crystal; space group; method; remark; result
HoGa3; P63/mmc; DFT (r2SCAN); -; "Ho 5d electron count per atom (filled states) 2.5; holmium 5d band centre (filled states only, Fermi level at zero) -2.75 eV; Ga 4s electron count per atom (filled states) 1.1; gallium 4s band centre (filled states only, Fermi level at zero) -6.24 eV; Ga 4p electron count per atom (filled states) 2.0; gallium 4p band centre (filled states only, Fermi level at zero) -3.47 eV"
YPSe3S; P-1, No. 2; r2SCAN+rVV10 shifted to the HSE06 gap; -; "n(589 nm) at 15° from c 2.50; principal refractive index at 589 nm (10° from b) 2.69; 589 nm refractive index along an indicatrix axis inclined at 9° to a 2.77"
Sr2(CN2)F2; P-3m1, No. 164; DFT (r2SCAN); -; hole effective mass in the ab plane 12 m₀
La8Bi3As3; C2, No. 5; r2SCAN+rVV10; -; "mean Bader charge on lanthanum atoms 1.28 e; mean Bader charge on bismuth atoms -1.61 e; mean Bader charge on arsenic atoms -1.80 e"
LuTiGe; P4/nmm; DFT (r2SCAN); -; "modulus of rigidity 64.0 GPa; elastic modulus 158 GPa; Poisson's ratio (μ) 0.24; calculated density 8.22 g cm⁻³; bulk modulus B 99.5 GPa; elastic anisotropy (universal index) 0.72"
ScPdIn5; P4/mmm, No. 123; DFT (r2SCAN); metallic, and in good metals electrons carry most of the heat; "Wiedemann–Franz electronic thermal conductivity at 300 K 43 W m⁻¹ K⁻¹; K/G 2.87; compressional wave velocity 3.74 km s⁻¹; vt 1.82 km s⁻¹; average elastic wave velocity vm 2.05 km s⁻¹; Debye temperature 217 K; amorphous limit of the lattice thermal conductivity 0.52 W m⁻¹ K⁻¹"
CaNi; Pnma; DFT (r2SCAN); -; "real part of the dielectric function at 633 nm -0.76; Im(ε) at 633 nm 15"
Mn2RuIr9; P4/mmm, No. 123; DFT (r2SCAN); -; "Mn 3d electron count per atom (filled states) 5.6; manganese 3d band centre (filled states only, Fermi level at zero) -2.90 eV; Ru 4d electron count per atom (filled states) 7.2; ruthenium 4d band centre (filled states only, Fermi level at zero) -3.52 eV; Ir 5d electron count per atom (filled states) 7.9; iridium 5d band centre (filled states only, Fermi level at zero) -3.67 eV"
Ag4Br2ClF2; C2/m, No. 12; DFT (r2SCAN); -; "closest Ag–F contact distance 2.33 Å; closest Ag–Cl contact distance 2.67 Å; closest Ag–Br contact distance 2.72 Å"
C16H12K2N4O22U; P-1; r2SCAN+U; -; incompressibility 18 GPa
Li10N3Br; P-6m2, No. 187; DFT (r2SCAN); -; "N 2p electron count per atom (filled states) 4.9; normalized first moment of the occupied N 2p projected density of states about the VBM -0.76 eV; Br 4p electron count per atom (filled states) 5.6; normalized first moment of the occupied Br 4p projected density of states about the VBM -4.09 eV"
YSc3Zn2; Pmc2_1, No. 26; DFT (r2SCAN); -; "imaginary part of the interband dielectric function at 0.5 eV 50; imaginary part of the interband dielectric function at 0.75 eV 49; imaginary part of the interband dielectric function at 1 eV 45; imaginary part of the interband dielectric function at 1.25 eV 34; imaginary part of the interband dielectric function at 1.5 eV 28; imaginary part of the interband dielectric function at 2 eV 17"